{"formula": "Ru(0001)-(2×2) with 0.25 ML of O in hcp sites", "case": "S atom (bonded to H and C, and to Ru of the surface; donating an H bond to O) of intact adsorbed BuSH, coverage 0.99 per nm²", "xc": "PBEsol ΔSCF on r2SCAN+rVV10 geometries", "remark": "not checked against measurements", "core-level S 2p3/2 binding-energy shift (relative to S bonded to H and C in gaseous BuSH, after adding the adsorbate-free surface's work function) [eV]": -0.47}
{"formula": "bare Ir(111)", "case": "S atom (in OS; bonded to O, and to 2 Ir of the surface) of reacted SOCl2 (split into OS (on Ir) and 2 × Cl (on Ir)), coverage 0.98 per nm²", "xc": "RPBE ΔSCF on r2SCAN+rVV10 geometries", "remark": "not checked against measurements; other products may be lower", "EB(S 2p3/2) + φ(adsorbate-free surface) − EB(S 2p3/2 of gaseous SOCl2, site bonded to O and 2 Cl) [eV]": -5.33}
{"formula": "bare Si(100) p(2×2) surface with tilted dimers", "case": "S atom (bonded to O and 2 Cl) of intact adsorbed SOCl2, coverage 0.85 per nm²", "xc": "r2SCAN ΔSCF on r2SCAN+rVV10 geometries", "remark": "not checked against measurements; at best metastable, as a reacted form is lower; a bond of the surface opens; less sure, as electrons probably drifted into a level that the hole pulls down", "S 2p3/2 BE relative to that of S coordinated to O and 2 Cl in SOCl2 vapor [eV]": -6.10, "final-state (screening) part of the S 2p3/2 shift (relative to S bonded to O and 2 Cl in gaseous SOCl2) [eV]": -3.92}
{"formula": "Mo(110), with half a layer of O in threefold hollows (2×1)", "case": "S atom (bonded to H and C, and to Mo of the surface) of intact adsorbed BuSH, coverage 0.89 per nm²", "xc": "PBEsol ΔSCF on r2SCAN+rVV10 geometries", "remark": "not checked against measurements; at best metastable, as a reacted form is lower", "core-level S 2p3/2 binding-energy shift (relative to S bonded to H and C in gaseous BuSH, after adding the adsorbate-free surface's work function) [eV]": -0.29}